Simulation summary

Formula	Space group	Theory	Result
trigonal Cs2Ce2SeS3	P3m1	r2SCAN+rVV10	mean Cs Bader volume 37.5 Å^3; mean Ce Bader volume 21.1 Å^3; mean Se Bader volume 37.9 Å^3; mean S Bader volume 34.2 Å^3
AlPO4-31	R-3	DFT-r2SCAN	mean Al Bader volume 3.5 Å^3; mean P Bader volume 2.7 Å^3; mean O Bader volume 18.7 Å^3
triclinic NbHBr6	P-1	r2SCAN+rVV10	mean Nb Bader volume 12.2 Å^3; mean H Bader volume 3.5 Å^3; mean Br Bader volume 34.8 Å^3
monoclinic LaAuTe2	Pm	r2SCAN+rVV10	mean La Bader volume 22.9 Å^3; mean Au Bader volume 27.4 Å^3; mean Te Bader volume 35.5 Å^3
tetragonal MgCuSi	P4/nmm	DFT-r2SCAN	mean Mg Bader volume 6.2 Å^3; mean Cu Bader volume 14.6 Å^3; mean Si Bader volume 26.2 Å^3
monoclinic Zn2SnSb3	Cc	r2SCAN+rVV10	mean Zn Bader volume 19.0 Å^3; mean Sn Bader volume 29.9 Å^3; mean Sb Bader volume 36.5 Å^3
Hf3Ni2CuAl3	P-62m	DFT-r2SCAN	mean Hf Bader volume 14.4 Å^3; mean Ni Bader volume 21.1 Å^3; mean Cu Bader volume 23.6 Å^3; mean Al Bader volume 10.7 Å^3
Hf2NbVGe2	Immm	DFT-r2SCAN	mean Hf Bader volume 15.4 Å^3; mean Nb Bader volume 16.6 Å^3; mean V Bader volume 12.2 Å^3; mean Ge Bader volume 22.0 Å^3
monoclinic LuYTe3	C2	r2SCAN+rVV10	mean Lu Bader volume 15.7 Å^3; mean Y Bader volume 16.2 Å^3; mean Te Bader volume 45.3 Å^3
orthorhombic YSc3As4	Cmmm	DFT-r2SCAN	mean Y Bader volume 14.9 Å^3; mean Sc Bader volume 11.3 Å^3; mean As Bader volume 31.0 Å^3
tetragonal Cs5AsP4Se12	P4_2/m	r2SCAN+rVV10	mean Cs Bader volume 38.4 Å^3; mean As Bader volume 17.4 Å^3; mean P Bader volume 14.7 Å^3; mean Se Bader volume 36.6 Å^3
monoclinic Zn3In2O6	P2_1/m	DFT-r2SCAN	mean Zn Bader volume 10.3 Å^3; mean In Bader volume 12.9 Å^3; mean O Bader volume 13.5 Å^3
tetragonal Y2Pt3AuGa4	P-4m2	DFT-r2SCAN	mean Y Bader volume 15.9 Å^3; mean Pt Bader volume 25.3 Å^3; mean Au Bader volume 22.6 Å^3; mean Ga Bader volume 14.1 Å^3
tetragonal FeRh5Pd2	I4/mmm	DFT-r2SCAN	mean Fe Bader volume 9.7 Å^3; mean Rh Bader volume 14.5 Å^3; mean Pd Bader volume 14.4 Å^3
orthorhombic YScGa4	Immm	DFT-r2SCAN	mean Y Bader volume 16.4 Å^3; mean Sc Bader volume 13.1 Å^3; mean Ga Bader volume 22.2 Å^3
orthorhombic Ba5ZrN4F2	Amm2	DFT-r2SCAN	mean Ba Bader volume 27.2 Å^3; mean Zr Bader volume 13.8 Å^3; mean N Bader volume 20.9 Å^3; mean F Bader volume 16.2 Å^3